First-principles data

1. elementary step CH3C* → CH3* + C* on Al3Ta(110) with Al termination: harmonic transition-state theory on rev-vdW-DF2 (remark: this method missed its lab check on barriers; a lower minimum than the products' lies just after the saddle) lg(k_rev/s⁻¹) at 300 °C, site-normalised, unit coverages 2.3